DFT results

r2SCAN+rVV10 gives the reaction Si-O + NH3 → Si-NH2 + H-O of one molecule with one Si-O bond in densified amorphous SiO2 network (arithmetic mean across 3 typical bonds) (remark: barely checked against measurements; the glass is a bond-switching model; probably about 0.2 eV too low, to judge by coupled cluster on molecules; at some sites the attacked bond doesn't fully break; at some sites a higher saddle may lie on the way; at some sites it includes the molecule's move from another atom, where it may react more easily) an activation barrier ΔE‡ referenced to the molecule's most stable precursor state at the bond of 2.13 eV.
HSE06-D3(BJ)//r2SCAN+rVV10 with a ωB97M-V cluster correction gives the etch step (*Ge)GeF3 + HF(g) + H2O(g) → *GeH + GeF4(g) + H2O(g) (HF breaking the last Ge-Ge back bond, with H2O as the proton's relay; once the site has reacted with 2 HF) on H-terminated Ge(111) (one H per surface Ge atom) (1.25 nm² surface cell) (remark: r2SCAN+rVV10 missed its lab check on barriers; a barrierless path may exist; a lower path may exist; other bonds change too) an activation energy from the adsorbed state of 2.33 eV and a relative TS energy (separated reactants = 0) of 1.45 eV.